First-principles data

Gd on Si(001) by r2SCAN with HSE06 band edges (remark: this method failed a lab check: a barrier's change between two contacts on one III–V crystal; this method failed a lab check: a barrier's change between two nitrides or other such compounds on Si or Ge; 4f levels left out) => Φ$_{Bn}$ 0.0873 eV, Φ$_{Bp}$ 1.03 eV [experimental value: Gd on Si: Schottky barrier for electrons 0.37 eV (n-type Si, contact is silicide formed by reaction of the metal)]
rhenium(0001)/disilicon dinitride oxide (100) contact by r2SCAN+rVV10 with HSE06 band edges (remark: this method failed a lab check: a barrier's change between two metals on one substrate) => Φ$_{Bn}$ 3.80 eV, Φ$_{Bp}$ 2.85 eV